Simulation summary

Al2Ga2SbAs3 (space group Pm, No. 6)
functional: PET-OMAD-S (machine-learned potential)
incompressibility: 61 GPa

rocksalt tantalum monocarbide (space group Fm-3m, No. 225)
functional: DFT-PBEsol
incompressibility: 346 GPa
experimental value: bulk modulus = 330 GPa

WNb3 (space group Fm-3m, No. 225)
functional: DFT-PBE
incompressibility: 200 GPa

InAlO3 (space group R-3c)
functional: SevenNet-l3i5 (machine-learned potential)
incompressibility: 171 GPa